DFT results

* fluorinated anatase TiO2(101), with 5.2 terminal F and 5.2 bridging F per nm², after adsorbing 0.9 HF per nm², surface unit cell of 1.16 nm²: r²SCAN+rVV10 (remark: from a provisional projection) mean F-H ICOHP (added F bonded to 1 H) -9.40 eV, mean F-H bond order ICOBI (added F bonded to 1 H) 0.70